Computed values

Tungsten incorporated on the platinum sublattice (W_Pt) (site 1 of 2) in tetragonal Pt₃Al (I4/mcm) (16.7% W) was studied in HISS, where its density of states N(E) averaged over approximately EF ± 0.4 eV equals 0.521 states/eV per atom.
Germanium incorporated on the boron sublattice (Ge_B) in hexagonal Ca₃BSbO₃ (P6₃/mmc) (1 in 6) was studied in PBEsol+D3(BJ), where its calculated widest band gap in the vicinity of the Fermi level equals 1.666 eV and its calculated occupied-unoccupied gap equals 0.121 eV.